Calculated properties

At the DFT-r2SCAN level, the Mössbauer hyperfine parameters of 193Ir in IrFe4Zr5 (space group P4/mmm, No. 123) shows a quadrupole splitting (QS) at the Ir site of -1.99 mm/s, an electric field gradient (EFG) V_zz at iridium nuclei of -12.9 ×10²¹ V/m² and a (V_xx − V_yy)/V_zz at the Ir site of 0.00.